Computed values

formula; symmetry; case; method; remark; result
YClI2; C2/m; -; DFT-LDA; -; "directional harmonic mean hole mass ⟨1/m_h*⟩⁻¹ 0.812 m0; Γ-point frequency of the computational cell's topmost phonon branch 263.9 1/cm"
PdAgNiSn2; P3m1; -; optB86b-vdW; -; D(E) averaged from about 0.2 eV below to about 0.2 eV above E_F 0.353 states/eV per atom
SrCaCdS3; C2/c; in the unit cell of SrCaMgS3; HSE06 hybrid DFT; -; calculated E_g (direct) 3.499 eV
ZnTe; F-43m; -1.5% biaxial strain parallel to (001); DFT-LDA; -; "strain energy 2.910 meV atom⁻¹; mean in-plane stress (negative in compression) -1.169 GPa"
AuAg5; P4/mmm; -; PET-OMAD-S (machine-learned potential); -; ΔE_f -0.02 eV per atom
Ir2As2TeSe; P21; -; vdW-DF2; -; formation energy referenced to the P213 phases of IrAsTe and IrAsSe 19.01 meV atom⁻¹
3R-GaSe; -; uniaxial strain ∥ [1-100]: -1%; r2SCAN+D3(BJ); -; lowest optical phonon frequency at Γ (imaginary shown as negative) 59.19 1/cm
Ca6MgCd3In2; I4mm; -; r2SCAN meta-GGA; -; atomic volume 28.4 Å^3/atom
Na2MgSiTe4; I-42m; -; r2SCAN+D4; -; atomic volume 29.1 Å^3/atom
NiAuAgIn2; P3m1; -; DFT (PBEsol); -; ΔE_f -0.07 eV per atom
La2AgCu3; Pmm2; -; DFT (PBEsol); without LO-TO splitting; top zone-centre optical mode 189 1/cm
CsPO3; Immm; -; DFT (PBEsol); -; atomic volume 21.5 Å^3/atom